r2SCAN+rVV10 gives orthorhombic KNaHg2Cl6 (Pmn21, #31) a ρ of 4.31 g/cm3 and a cohesive energy of the solid of 2.53 eV per atom.